r²SCAN on HSE06 geometries gives Ag_Mg in periclase (magnesium oxide) (charge 0, spin 1/2, about D4h symmetry, nucleus: Ag with 6 O at 2.14 to 2.26 Å, part of the defect and with the most spin) (remark: transition-metal guests' couplings missed their lab check; the orbital term is left out, and may be large) a ¹⁰⁷Ag isotropic hyperfine parameter A_iso of 85.3 MHz and a silver-107 anisotropic hyperfine interaction parameter b (with A∥ = a + 2b) of -32.3 MHz.